* MoO⁺ + S + 2e⁻ channel in electron ionization of gaseous MoOS: ωB97M-V//ωB97X-D3(BJ) (remark: not checked against measurements; a ground state's spin is unsure) thermodynamic threshold (T = 0 K) 12.18 eV
* Nb(110) whose terrace holds 4.9 Cl atoms per nm², etch step *NbCl2 + *Cl → NbCl3(g) (the Nb is an adatom, and takes Cl from the terrace), periodic surface cell, 1.23 nm² in area: rev-vdW-DF2//r2SCAN+rVV10 (remark: not checked against measurements; the open-shell product is less sure) E<sub>rxn</sub> to the isolated products 4.96 eV, desorption energy of the volatile product 4.83 eV
* MeOH adsorbed on a free sheet of graphene, molecularly adsorbed at 0.77 per nm²: r2SCAN+rVV10 Q<sub>Bader</sub>(adsorbate), net -0.01 e, adsorption-induced work function change 0.37 eV
* solid Hf(C16H36N4P2)(Me)2 (C16H36N4P2 has SMILES CC(C)(C)[N-]P1N(C(C)(C)C)P([N-]C(C)(C)C)N1C(C)(C)C), molecular crystal, space group P212121, 4 formula units per primitive cell, an ordered model of a disordered crystal: rev-vdW-DF2 (remark: this method missed its lab check on differences between like compounds; this functional's sublimation energies depend on the pseudopotentials) electronic sublimation energy (no vibrational corrections) 129.9 kJ mol⁻¹, enthalpy of sublimation at 298 K, estimated as the static sublimation energy minus 2RT 125.0 kJ mol⁻¹, energy required to separate the crystal into isolated molecules frozen at their crystal geometry 132.5 kJ mol⁻¹, energy change upon gas-phase geometry optimization of a molecule extracted from the crystal -2.6 kJ mol⁻¹